Simulation summary

With HSE06, we obtain for tetragonal Ca₂La₄Sn₂CN (space group I4/mmm, No. 139) a ΔEf of -0.81 eV/atom. Calculations on L11 AgSbTe₂ with PET-OMAD-S (machine-learned potential) yield an incompressibility of 54 GPa. As measured, AgSbTe2 (Fm-3m) has a bulk modulus of 45 GPa. Calculations on tetragonal FeCo₄Ga₃ (space group P4/mmm, No. 123) with MACE-MPA-0 (machine-learned potential) (remark: without LO-TO splitting) yield a highest Γ-point phonon frequency of 229 cm⁻¹. Calculations on tetragonal CdSnGe₂P₄ (space group I-4, No. 82) (in the CdZnGe₂P₄ lattice) with LDA yield a DOS near EF (about ±0.2 eV) of 0.535 states/eV per atom. Calculations on monoclinic Fe₆Co₃Si₂Ge (space group C2/m, No. 12) with PET-OMat-S (machine-learned potential) yield a ΔEf of -0.21 eV/atom. With r2SCAN, we obtain for monoclinic Ag₁₀InSn (space group C2/m, No. 12) a D_calc of 10.01 g/cm3, an average distance from each atom to its closest neighbor of 2.899 Å, a length of lattice vector a of 8.494 Å, a b of 8.479 Å, a cell length c of 6.407 Å and a β angle of the conventional unit cell of 109.3 °. Calculations on rhombohedral NaLaHf₂O₆ (space group R3, No. 146) with SevenNet-l3i5 (machine-learned potential) yield a minimum optical phonon frequency ω_min at the Γ point (imaginary modes negative) of 71.20 cm⁻¹. Calculations on CaHgCl2 (space group R-3m) (+2.25% shear strain between [0001] and [11-20]) with PET-OMat-S (machine-learned potential) (remark: doubtful: it relaxed to a cell whose proportions differ from the given one's by over 8%) yield a strain energy Es of 0.007 meV per atom and a τ of 0.001 GPa. Calculations on tetragonal Mg₂LaPd₂ (space group I4/mmm, No. 139) with r2SCAN yield a room-temperature resistivity of 14.1 μΩ cm. With PBEsol, we obtain for Na2TlBiI4Br2 (space group P1) a polycrystalline P-wave velocity of 2.017 km s⁻¹, a transverse elastic wave velocity in the polycrystal of 0.946 km s⁻¹ and a Debye temperature (elastic) of 94.10 K. With vdW-DF-cx, we obtain for tetragonal MgAuZn₂ (space group P4/mmm, No. 123) a DOS near EF (about ±0.2 eV) of 0.289 states/eV per atom and a Fermi velocity averaged over the Fermi surface of 11.96 10⁵ m/s. Calculations on monoclinic GaSb₃SeTe₅ (space group Pm, No. 6) with rVV10 yield a minimum optical phonon frequency ω_min at the Γ point (imaginary modes negative) of 21.34 cm⁻¹. With HSE06+D3(BJ), we obtain for triclinic SeOF₂ (space group P1, No. 1) (at p = 3 GPa) a minimum optical phonon frequency ω_min at the Γ point (imaginary modes negative) of 130.1 cm⁻¹. Calculations on tetragonal VIr₅ (space group P4/mmm, No. 123) with r2SCAN yield a minimum optical phonon frequency ω_min at the Γ point (imaginary modes negative) of 75.50 cm⁻¹. Calculations on tetragonal ordered Hf₀.₅Zr₀.₅TiAs (space group I4mm, No. 107) (at p = 2.5 GPa) with r2SCAN yield a volume per atom of 17.2 Å³/atom. Calculations on tetragonal LiLa₂AuO₂Te₂ (space group P-4m2, No. 115) with r2SCAN yield a length of lattice vector a of 4.240 Å, a cell length c of 9.690 Å, a D_calc of 7.330 g/cm3, an average distance from each atom to its closest neighbor of 2.608 Å, a shortest Te–neighbor distance in the first coordination shell of 2.801 Å and a largest Te–ligand distance in the first coordination shell of 2.801 Å. Calculations on tetragonal SrSc₂In₃ (space group P4/mmm, No. 123) (in the CaSc₂In₃ lattice) with r2SCAN+SOC yield a DOS near EF (about ±0.2 eV) of 0.627 states/eV per atom. Calculations on trigonal Ga₃N₂As (space group P3m1, No. 156) (-1% biaxial strain parallel to (10-10)) with PET-MAD-S 1.6 (machine-learned potential) yield a strain energy Es of 2.054 meV per atom and an average in-plane stress (tensile positive) of -2.343 GPa. With HSE06+D3(BJ), we obtain for rhombohedral LaCl₂I (space group R-3m, No. 166) a single-crystal elastic constant C13 of 13.62 GPa, a single-crystal elastic constant C33 of 31.56 GPa, a single-crystal elastic constant C44 of 12.77 GPa and a VRH Poisson's ratio of 0.381. With HISS, we obtain for tetragonal AgCuAl₂S₄ (space group I-42m, No. 121) a volume per atom of 19.8 Å³/atom. With PBEsol, we obtain for TiMn2Ga (space group Fm-3m) (-2.4% biaxial strain in the (001) plane) a minimum optical phonon frequency ω_min at the Γ point (imaginary modes negative) of 211.7 cm⁻¹. Calculations on SrY2F8 (space group C2/m) with PET-MAD-S 1.6+D3(BJ) (machine-learned potential) yield a ΔEf of -4.48 eV/atom. Calculations on hexagonal W₂C₃ (space group P6₃/mmc, No. 194) (in the W₂N₃ lattice) with r2SCAN+D3(BJ) yield a minimum optical phonon frequency ω_min at the Γ point (imaginary modes negative) of -32.05 cm⁻¹. Calculations on hexagonal ordered Sn₀.₂₅Si₀.₇₅ (space group P-6m2, No. 187) with PBEsol (remark: without LO-TO splitting) yield a highest Γ-point phonon frequency of 461 cm⁻¹. Calculations on tetragonal Cs₂HfCl₄Br₂ (space group I4/mmm, No. 139) with r2SCAN+D3(BJ)-ATM yield a ΔEf of -2.30 eV/atom. With MACE-MPA-0 (machine-learned potential), we obtain for BaCaP2As2 (space group P-1) an incompressibility of 41 GPa. Calculations on YbHgSn (space group P63mc) (+1% biaxial strain in the (0001) plane) with HSE06 yield a strain energy Es of 2.100 meV per atom and an average in-plane stress (tensile positive) of 1.220 GPa. Calculations on rock-salt MgSe (space group Fm-3m) (-1.5% uniaxial strain along [111]) with r2SCAN (remark: without LO-TO splitting) yield a highest Γ-point phonon frequency of 189 cm⁻¹. Calculations on monoclinic Ti₂Cr₂C₃ (space group C2/m, No. 12) with PBEsol yield a ΔEf of -0.60 eV/atom. With HSE06, we obtain for cubic ScRuNiIn (space group F-43m, No. 216) an incompressibility of 151 GPa. With r2SCAN, we obtain for orthorhombic Hf₂N₂Se (space group Immm, No. 71) a minimum optical phonon frequency ω_min at the Γ point (imaginary modes negative) of 55.99 cm⁻¹, an isotropic average of the lattice thermal conductivity tensor at 300 K of 12.44 W/m-K and an average lattice thermal conductivity of the isotopically pure crystal at 300 K of 12.71 W/m-K. With HSE06, we obtain for tetragonal Sr₄Ir₄CdInSi₂ (space group I4mm, No. 107) a ΔEf of -0.56 eV/atom.